Calculated properties

[rev-vdW-DF2] SiH3SiH2 adsorbed on Ru(0001) with an O precoverage of 11.8 nm⁻², 1.02 nm² cell: minimum adsorbate–surface Si–Ru distance = 2.45 Å, minimum adsorbate–surface H–Ru distance = 1.75 Å, longest intra-adsorbate Si-H bond length = 1.69 Å, Si–Si bond length in the adsorbate = 2.37 Å
[r2SCAN+rVV10] clean RuAl(110) with adsorbed SiF2, coverage 1.00 per nm², intact: shortest Si-Ru bond length between adsorbate and surface = 2.36 Å, largest-magnitude change in Si-F bond length on adsorption (signed) = 0.008 Å
[rev-vdW-DF2] SiCl2F adsorbed on Ru/Si-terminated CsCl-type RuSi(110): minimum adsorbate–surface Si–Ru distance = 2.35 Å, minimum adsorbate–surface Cl–Ru distance = 2.58 Å, intra-adsorbate F–Si bond length = 1.61 Å, longest intra-adsorbate Si-Cl bond length = 2.21 Å